| Formula | Space group | Functional | Compression modulus [GPa] |
|---|---|---|---|
| CaLa$_{2}$ZrO$_{6}$ | #146 | SevenNet-l3i5 (machine-learned potential) | 102 |